Relaxed structures from a DFT study of Cu on Zn's site at the Se core of the 30° Shockley partial in ZnSe (F-43m)

They can include metastable forms and reference structures, such as a clean host or a free molecule. Learned potentials proposed many of the starting structures, and made any amorphous part.

The defect in the dipole's cell (CuSe288Zn287, net moment 1 μB), relaxed in r2SCAN:
576
Lattice="21.4935 -19.6491 0.9503 20.2659 19.6491 -1.1305 0 0 16.0278" pbc="T T T"
Se 11.004 9.387 -0.529
Zn 27.238 10.265 -0.523
Se 27.239 12.693 -0.486
Se 15.685 6.108 -0.373
Zn 24.953 6.978 -0.411
Se 17.986 9.384 -0.375
Se 24.937 9.417 -0.43
Zn 13.328 10.178 -0.436
Zn 20.298 10.209 -0.374
Se 13.356 12.657 -0.433
Se 20.314 12.663 -0.354
Zn 15.686 13.458 -0.362
Zn 22.631 13.501 -0.387
Zn 22.719 3.688 -0.264
Se 22.662 6.133 -0.347
Zn 17.991 6.923 -0.34
Se 22.669 15.949 -0.32
Zn 18.076 16.757 -0.271
Se 20.436 2.854 -0.24
Se 25.247 -0.424 -0.066
Zn 20.604 0.408 -0.083
Zn 27.49 0.466 -0.09
Zn 13.712 0.429 -0.047
Se 16.164 -3.694 0.142
Se 23.12 -3.683 0.096
Zn 18.449 -2.865 0.083
Zn 25.427 -2.883 0.124
Se 30.204 -3.629 0.235
Se 13.921 -6.97 0.328
Se 27.866 -6.95 0.251
Zn 30.187 -6.135 0.327
Zn 11.55 -2.852 0.287
Zn 9.293 -6.142 0.537
Se 9.277 -3.725 0.606
Zn 32.556 -2.919 0.575
Se 37.232 -3.723 0.66
Zn 4.728 -2.848 0.745
Se 39.69 -0.429 0.802
Se 4.816 -0.399 0.853
Se 32.768 -0.42 0.854
Zn 2.548 0.43 0.948
Zn 37.413 0.413 0.854
Zn 9.398 0.301 1.04
Se 37.582 2.861 1.056
Zn 5.135 3.677 1.182
Zn 33.082 3.795 1.201
Se 9.829 2.774 1.344
Se 33.066 6.209 1.269
Zn 30.742 0.67 1.404
Zn 7.52 6.895 1.395
Se 30.753 3.035 1.453
Se 12.165 6.048 1.539
Zn 28.41 7.035 1.458
Se 28.407 9.456 1.468
Zn 26.086 13.515 1.532
Zn 12.201 3.537 1.559
Se 26.13 6.162 1.589
Zn 14.477 6.879 1.615
Se 14.492 9.361 1.576
Se 21.466 9.397 1.627
Zn 16.81 10.18 1.625
Zn 23.771 10.232 1.581
Se 16.839 12.647 1.641
Se 23.775 12.673 1.607
Se 16.966 2.847 1.742
Se 23.898 2.859 1.749
Zn 26.158 3.728 1.664
Se 19.185 6.123 1.669
Zn 21.485 6.948 1.656
Zn 19.161 13.474 1.655
Se 19.212 15.933 1.723
Zn 21.54 16.777 1.697
Zn 19.255 3.67 1.756
Se 21.785 -0.42 1.937
Se 28.709 -0.408 1.939
Zn 17.149 0.399 1.919
Zn 24.062 0.415 1.92
Se 14.883 -0.429 1.96
Se 24.261 -16.766 2.099
Zn 19.642 -15.947 2.13
Se 19.63 -3.684 2.096
Se 26.64 -3.676 2.149
Zn 14.978 -2.868 2.136
Zn 21.928 -2.871 2.086
Se 19.702 -13.496 2.205
Se 26.661 -13.503 2.221
Zn 22.028 -12.674 2.186
Se 22.043 -10.216 2.209
Zn 17.416 -9.391 2.246
Zn 24.366 -9.41 2.226
Se 17.386 -6.95 2.226
Se 24.356 -6.945 2.192
Zn 26.676 -6.153 2.238
Zn 19.69 -6.132 2.178
Zn 28.962 -2.897 2.195
Zn 15.124 -12.643 2.29
Se 29.018 -10.261 2.318
Se 15.105 -10.213 2.326
Zn 12.751 -6.135 2.332
Se 12.708 -3.717 2.281
Zn 31.337 -9.445 2.408
Se 31.352 -6.952 2.353
Zn 10.459 -9.385 2.478
Se 10.447 -6.964 2.524
Zn 33.689 -6.186 2.516
Se 33.734 -3.701 2.581
Zn 8.138 -2.824 2.62
Se 5.832 -3.706 2.732
Zn 36.089 -2.907 2.667
Se 36.234 -0.438 2.844
Zn 40.861 0.417 2.815
Se 1.382 -0.413 2.941
Zn 6.022 0.375 2.867
Zn 33.991 0.46 2.88
Se 8.234 -0.463 2.961
Zn 36.478 3.714 3.072
Se 6.27 2.844 3.187
Se 34.15 2.887 3.183
Zn 31.91 7.027 3.29
Zn 8.674 3.509 3.362
Se 8.673 6.036 3.404
Se 29.589 6.236 3.448
Zn 29.552 3.829 3.472
Zn 10.992 6.871 3.519
Se 11.003 9.366 3.472
Zn 27.238 10.263 3.485
Se 27.237 12.69 3.521
Se 13.436 2.801 3.632
Se 15.687 6.104 3.632
Zn 24.953 6.978 3.598
Se 17.986 9.382 3.632
Se 24.937 9.416 3.578
Zn 13.326 10.171 3.57
Zn 20.298 10.208 3.633
Se 13.354 12.652 3.574
Zn 15.684 13.456 3.644
Zn 22.63 13.5 3.62
Se 27.333 2.891 3.674
Zn 15.728 3.637 3.711
Zn 22.724 3.688 3.746
Se 22.663 6.134 3.662
Zn 17.995 6.921 3.665
Se 20.314 12.662 3.654
Se 22.667 15.948 3.69
Zn 18.076 16.757 3.735
Se 20.442 2.854 3.773
Se 11.449 -0.514 3.862
Se 18.328 -0.42 3.941
Se 25.248 -0.424 3.942
Zn 20.607 0.407 3.927
Zn 27.49 0.466 3.917
Zn 13.66 0.333 3.962
Se 20.773 -16.778 4.124
Zn 23.111 -15.95 4.105
Se 16.158 -3.689 4.147
Se 23.121 -3.683 4.103
Zn 18.446 -2.866 4.091
Zn 25.428 -2.883 4.132
Se 23.173 -13.491 4.186
Zn 18.567 -12.667 4.217
Zn 25.507 -12.686 4.218
Se 18.569 -10.22 4.244
Se 25.528 -10.217 4.235
Zn 20.885 -9.402 4.213
Se 20.863 -6.948 4.185
Zn 16.214 -6.128 4.23
Zn 23.175 -6.142 4.188
Se 30.204 -3.627 4.243
Se 16.247 -13.494 4.281
Zn 13.943 -9.391 4.337
Zn 27.86 -9.425 4.303
Se 13.916 -6.962 4.329
Se 27.864 -6.942 4.257
Zn 30.187 -6.132 4.337
Zn 11.566 -2.849 4.323
Se 11.627 -10.201 4.464
Zn 9.287 -6.132 4.548
Se 9.273 -3.723 4.605
Zn 32.556 -2.918 4.583
Se 37.231 -3.725 4.667
Zn 4.726 -2.852 4.756
Se 39.692 -0.43 4.809
Se 4.808 -0.402 4.875
Se 32.768 -0.42 4.862
Zn 37.415 0.412 4.861
Zn 2.543 0.428 4.959
Se 37.583 2.86 5.063
Zn 5.114 3.681 5.176
Zn 33.082 3.795 5.208
Se 33.065 6.21 5.276
Zn 30.742 0.67 5.411
Se 9.901 2.773 5.425
Zn 7.515 6.909 5.373
Se 30.753 3.035 5.459
Se 12.184 6.088 5.549
Zn 28.409 7.032 5.466
Se 28.406 9.454 5.476
Zn 26.092 13.519 5.537
Zn 12.211 3.607 5.588
Se 26.129 6.16 5.598
Zn 14.5 6.898 5.624
Se 14.498 9.373 5.584
Se 21.466 9.397 5.635
Zn 16.816 10.185 5.632
Zn 23.772 10.234 5.588
Se 16.84 12.651 5.648
Se 23.778 12.677 5.615
Se 16.949 2.849 5.741
Zn 26.158 3.727 5.673
Se 19.182 6.122 5.678
Zn 21.483 6.948 5.663
Zn 19.162 13.476 5.662
Se 19.211 15.933 5.731
Zn 21.538 16.777 5.705
Zn 10.275 0.292 5.758
Se 23.897 2.858 5.76
Zn 19.244 3.669 5.76
Se 21.787 -0.42 5.946
Se 28.709 -0.408 5.947
Zn 17.147 0.401 5.93
Zn 24.063 0.414 5.928
Se 14.882 -0.432 5.979
Se 24.248 -16.767 6.107
Zn 19.645 -15.948 6.136
Se 19.63 -3.684 6.102
Zn 21.928 -2.871 6.093
Se 19.703 -13.497 6.212
Se 26.657 -13.5 6.221
Zn 22.029 -12.675 6.194
Se 22.043 -10.217 6.217
Zn 24.366 -9.411 6.235
Se 17.386 -6.951 6.23
Se 24.356 -6.946 6.2
Zn 26.676 -6.154 6.248
Zn 19.69 -6.133 6.185
Se 26.64 -3.676 6.157
Zn 14.986 -2.87 6.153
Zn 28.961 -2.897 6.203
Zn 15.123 -12.642 6.296
Se 29.017 -10.254 6.315
Se 15.103 -10.211 6.331
Zn 17.416 -9.392 6.252
Zn 12.754 -6.152 6.347
Se 12.719 -3.733 6.3
Zn 31.342 -9.454 6.412
Se 31.354 -6.959 6.358
Zn 10.459 -9.392 6.484
Se 10.447 -6.971 6.527
Zn 33.69 -6.189 6.523
Se 33.735 -3.704 6.588
Zn 8.166 -2.856 6.638
Se 5.845 -3.696 6.739
Zn 36.089 -2.908 6.674
Zn 40.858 0.417 6.824
Se 8.215 -0.435 6.884
Se 36.235 -0.439 6.851
Zn 5.983 0.446 6.872
Zn 33.992 0.46 6.887
Se 1.378 -0.413 6.953
Zn 36.478 3.715 7.079
Se 6.276 2.886 7.184
Se 34.151 2.887 7.19
Zn 31.91 7.026 7.298
Zn 8.674 3.628 7.356
Se 8.665 6.106 7.399
Zn 29.553 3.828 7.48
Se 29.589 6.235 7.456
Zn 11.005 6.876 7.546
Se 11.007 9.371 7.483
Zn 27.236 10.262 7.491
Se 27.236 12.689 7.528
Se 13.439 2.829 7.646
Se 15.685 6.11 7.646
Zn 24.95 6.977 7.605
Se 17.985 9.383 7.64
Se 24.935 9.415 7.585
Zn 13.329 10.173 7.582
Zn 20.298 10.208 7.64
Se 13.355 12.652 7.582
Zn 22.63 13.5 7.627
Se 27.334 2.89 7.681
Zn 15.741 3.647 7.726
Se 22.659 6.132 7.67
Zn 17.994 6.923 7.675
Se 20.314 12.662 7.661
Zn 15.685 13.456 7.653
Se 22.669 15.949 7.695
Zn 18.076 16.756 7.744
Se 20.43 2.854 7.781
Zn 22.715 3.687 7.754
Se 11.453 -0.467 7.933
Se 18.328 -0.42 7.948
Se 25.248 -0.424 7.949
Zn 20.606 0.407 7.935
Zn 27.49 0.466 7.925
Zn 13.696 0.393 7.968
Se 20.771 -16.779 8.132
Zn 23.108 -15.95 8.116
Se 23.12 -3.683 8.11
Zn 18.45 -2.867 8.099
Zn 25.427 -2.883 8.139
Se 23.175 -13.491 8.194
Zn 18.566 -12.667 8.223
Zn 25.513 -12.69 8.227
Se 25.53 -10.22 8.243
Zn 20.883 -9.402 8.22
Se 20.862 -6.949 8.192
Zn 16.217 -6.135 8.237
Zn 23.174 -6.142 8.195
Se 16.165 -3.697 8.156
Se 30.204 -3.63 8.248
Se 16.246 -13.493 8.287
Se 18.568 -10.22 8.251
Zn 13.944 -9.397 8.346
Zn 27.864 -9.437 8.314
Se 13.919 -6.97 8.342
Se 27.865 -6.95 8.264
Zn 30.187 -6.137 8.342
Zn 11.547 -2.867 8.298
Se 11.626 -10.202 8.473
Zn 9.291 -6.152 8.55
Se 9.274 -3.736 8.617
Zn 32.556 -2.92 8.589
Se 37.232 -3.725 8.675
Zn 4.728 -2.85 8.76
Se 39.691 -0.431 8.818
Se 4.822 -0.401 8.876
Se 32.768 -0.42 8.868
Zn 37.414 0.412 8.869
Zn 9.391 0.298 9.029
Zn 2.551 0.427 8.966
Se 37.582 2.86 9.07
Zn 5.123 3.677 9.195
Zn 33.083 3.794 9.215
Se 33.066 6.209 9.283
Zn 30.742 0.669 9.417
Se 9.811 2.765 9.365
Zn 7.521 6.894 9.415
Se 30.754 3.034 9.466
Zn 28.409 7.033 9.473
Se 28.406 9.454 9.482
Zn 26.084 13.511 9.546
Zn 12.176 3.517 9.633
Se 12.159 6.033 9.567
Se 26.129 6.16 9.604
Zn 14.469 6.871 9.64
Se 14.489 9.353 9.593
Se 21.461 9.393 9.642
Zn 16.806 10.175 9.642
Zn 23.768 10.229 9.596
Se 23.772 12.671 9.622
Zn 26.157 3.726 9.679
Se 19.175 6.118 9.688
Zn 21.477 6.944 9.672
Se 16.837 12.643 9.656
Zn 19.16 13.472 9.67
Se 19.212 15.931 9.738
Zn 21.541 16.776 9.712
Se 16.934 2.846 9.759
Se 23.896 2.857 9.764
Zn 19.232 3.665 9.773
Zn 17.139 0.398 9.933
Zn 24.062 0.414 9.935
Se 14.874 -0.439 9.973
Se 21.786 -0.421 9.953
Se 28.71 -0.409 9.953
Se 24.253 -16.768 10.114
Zn 19.643 -15.948 10.144
Se 19.631 -3.685 10.111
Zn 14.974 -2.878 10.149
Zn 21.928 -2.872 10.101
Se 19.702 -13.497 10.219
Se 26.66 -13.504 10.235
Zn 22.028 -12.675 10.2
Se 22.043 -10.217 10.223
Zn 24.366 -9.411 10.24
Se 17.386 -6.951 10.24
Se 24.356 -6.946 10.206
Zn 19.69 -6.134 10.193
Se 26.64 -3.676 10.163
Zn 28.962 -2.898 10.208
Zn 15.124 -12.643 10.304
Se 29.018 -10.263 10.331
Se 15.105 -10.213 10.34
Zn 17.416 -9.392 10.26
Zn 26.676 -6.153 10.252
Zn 12.749 -6.138 10.347
Se 12.702 -3.719 10.298
Zn 31.34 -9.453 10.423
Se 31.353 -6.958 10.365
Zn 10.458 -9.388 10.492
Se 10.445 -6.968 10.539
Zn 33.688 -6.189 10.53
Se 33.734 -3.704 10.595
Zn 8.142 -2.841 10.633
Se 5.831 -3.708 10.747
Zn 36.088 -2.908 10.681
Zn 40.862 0.416 10.83
Se 36.234 -0.439 10.858
Zn 6.027 0.381 10.892
Zn 33.991 0.46 10.894
Se 8.244 -0.475 10.957
Se 1.383 -0.415 10.958
Zn 36.478 3.714 11.086
Se 6.262 2.844 11.201
Se 34.151 2.886 11.197
Zn 31.91 7.026 11.304
Zn 8.667 3.501 11.393
Se 8.671 6.032 11.417
Zn 29.553 3.828 11.486
Se 29.589 6.235 11.462
Se 11.001 9.36 11.486
Zn 27.236 10.26 11.499
Se 27.234 12.687 11.535
Zn 10.998 6.857 11.568
Zn 24.951 6.976 11.612
Se 17.979 9.373 11.647
Se 24.935 9.414 11.592
Zn 13.321 10.167 11.588
Zn 20.292 10.202 11.648
Se 13.353 12.649 11.588
Zn 22.629 13.497 11.635
Se 13.383 2.78 11.686
Se 27.334 2.89 11.687
Zn 15.682 3.616 11.743
Se 15.665 6.088 11.657
Se 22.66 6.132 11.676
Zn 17.974 6.909 11.683
Se 20.312 12.658 11.668
Zn 15.683 13.455 11.659
Se 22.669 15.946 11.704
Zn 18.075 16.756 11.749
Se 20.433 2.852 11.783
Zn 22.717 3.686 11.758
Se 11.425 -0.523 11.894
Zn 20.601 0.405 11.94
Zn 27.49 0.465 11.931
Se 18.321 -0.42 11.953
Se 25.248 -0.425 11.956
Zn 13.645 0.341 11.962
Se 20.772 -16.779 12.139
Zn 23.109 -15.95 12.121
Se 23.121 -3.684 12.117
Zn 18.444 -2.866 12.104
Zn 25.428 -2.884 12.146
Se 23.173 -13.491 12.2
Zn 18.567 -12.667 12.231
Zn 25.508 -12.686 12.232
Se 25.529 -10.217 12.248
Zn 20.885 -9.402 12.227
Se 20.864 -6.949 12.199
Zn 16.213 -6.129 12.245
Zn 23.176 -6.143 12.202
Se 16.156 -3.691 12.162
Se 16.247 -13.494 12.295
Se 18.569 -10.22 12.258
Zn 27.861 -9.427 12.317
Se 13.915 -6.963 12.345
Se 27.864 -6.943 12.27
Zn 30.188 -6.134 12.348
Se 30.204 -3.628 12.255
Zn 11.561 -2.859 12.344
Zn 13.943 -9.391 12.352
Se 11.626 -10.202 12.479
Zn 9.285 -6.141 12.563
Se 9.27 -3.732 12.621
Zn 32.556 -2.919 12.596
Se 37.231 -3.726 12.681
Zn 4.727 -2.853 12.772
Se 39.69 -0.43 12.822
Se 4.816 -0.403 12.893
Se 32.767 -0.42 12.875
Zn 37.414 0.412 12.875
Zn 2.547 0.428 12.974
Se 37.583 2.86 13.078
Zn 5.115 3.681 13.195
Zn 33.082 3.795 13.222
Se 33.066 6.209 13.29
Zn 30.742 0.67 13.425
Se 9.941 2.797 13.41
Zn 7.516 6.907 13.386
Se 30.753 3.034 13.473
Zn 28.409 7.032 13.48
Se 28.406 9.453 13.489
Cu 12.219 3.61 13.624
Se 12.158 6.052 13.579
Se 26.129 6.16 13.61
Zn 14.456 6.882 13.646
Se 14.492 9.364 13.599
Se 21.465 9.396 13.649
Zn 16.808 10.18 13.647
Zn 23.771 10.235 13.602
Se 23.78 12.679 13.629
Zn 26.094 13.522 13.552
Zn 26.158 3.726 13.685
Se 19.178 6.12 13.69
Zn 21.479 6.946 13.677
Se 16.838 12.647 13.662
Zn 19.16 13.474 13.676
Se 19.21 15.932 13.744
Zn 21.537 16.777 13.719
Zn 10.296 0.33 13.8
Se 16.942 2.848 13.756
Se 23.897 2.857 13.769
Zn 19.236 3.666 13.771
Zn 17.134 0.402 13.94
Zn 24.062 0.414 13.94
Se 14.867 -0.433 13.983
Se 21.785 -0.421 13.957
Se 28.709 -0.409 13.961
Se 24.249 -16.767 14.123
Se 19.629 -3.684 14.115
Zn 21.927 -2.872 14.106
Zn 19.644 -15.947 14.151
Se 19.703 -13.496 14.227
Se 26.656 -13.5 14.236
Zn 22.029 -12.675 14.208
Se 22.044 -10.217 14.231
Zn 24.367 -9.412 14.248
Se 17.385 -6.951 14.245
Se 24.356 -6.946 14.214
Zn 19.69 -6.133 14.198
Se 26.64 -3.677 14.171
Zn 14.983 -2.867 14.166
Zn 28.962 -2.898 14.216
Zn 15.123 -12.642 14.31
Se 29.017 -10.254 14.329
Se 15.104 -10.212 14.345
Zn 17.416 -9.392 14.266
Zn 26.677 -6.155 14.262
Se 12.716 -3.734 14.319
Zn 31.342 -9.451 14.423
Se 31.353 -6.956 14.371
Zn 12.754 -6.152 14.362
Zn 10.459 -9.392 14.499
Se 10.447 -6.972 14.543
Zn 33.689 -6.187 14.536
Se 33.734 -3.703 14.601
Zn 36.089 -2.908 14.688
Zn 8.174 -2.846 14.654
Se 5.852 -3.692 14.755
Zn 40.857 0.418 14.837
Se 8.229 -0.423 14.899
Se 36.234 -0.438 14.865
Zn 5.992 0.455 14.889
Zn 33.991 0.46 14.9
Se 1.377 -0.413 14.964
Zn 36.478 3.715 15.093
Se 6.294 2.891 15.194
Se 34.151 2.887 15.204
Zn 8.71 3.633 15.342
Zn 31.91 7.026 15.312
Se 8.667 6.112 15.413
Zn 29.553 3.828 15.493
Se 29.589 6.235 15.47
Zn 11.009 6.895 15.539
Se 13.453 2.839 15.623
Se 27.333 2.89 15.694
Zn 15.739 3.641 15.756
Se 11.464 -0.449 15.959
Se 18.326 -0.42 15.956
Se 20.772 -16.778 16.147
Zn 23.11 -15.949 16.132
Se 23.175 -13.49 16.208
Zn 18.566 -12.666 16.237
Zn 25.513 -12.689 16.241
Zn 20.884 -9.401 16.234
Se 20.863 -6.948 16.206
Zn 23.174 -6.142 16.208
Se 16.246 -13.493 16.301
Se 18.568 -10.219 16.265
Se 25.531 -10.22 16.257
Zn 27.865 -9.437 16.327
Zn 16.217 -6.132 16.251
Zn 13.944 -9.397 16.36
Se 11.626 -10.201 16.487
